First-principles data

At the LAK on r²SCAN geometries level, an In atom (bonded to 6 O; to 5 O without the defect; 3.97 Å from the defect) at an O vacancy (charge 0; the missing O was bonded to 2 In and 2 Zn; nearest metals In at 1.6 Å, In at 1.9 Å, Zn at 2.4 Å, Zn at 3.1 Å and Ga at 3.6 Å) in amorphous InGaZnO4 of low density (5.53 g/cm³) (remark: such values missed their lab check, which had only other elements; a learned potential made the glass) shows a ¹¹⁵In NMR quadrupolar coupling parameter C_Q of 279 MHz.